r2SCAN on HSE06 geometries predicts that the (F_i–O_i) defect complex in silicon (charge 0, spin 1/2, about Cs symmetry, nucleus: F with 1 Si at 1.63 Å, part of the defect, 2.4 Å from the atom with the most spin) (remark: this charge is never the stable one) has a Voronoi spin population of the atom of 0.030 electrons.